DFT results

Within HISS, Se substituting for Ta in Ba2BiTaO6 (space group R-3) (1 in 4) (remark: doubtful) is found to have a cell spin magnetic moment of 0.500 Bohr magnetons and a maximum atom-resolved spin moment of 0.084 Bohr magnetons.